Calculated properties

Task: estimate the r2SCAN on HSE06 geometries result for Mg replacing Hf in monoclinic HfO2 (charge -1, spin 1/2, about C1 symmetry) (remark: this charge is never the stable one).
Answer: spin population summed over all Hf atoms -0.03 electrons, spin population summed over all Mg atoms 0.00 electrons and spin population summed over all O atoms 1.04 electrons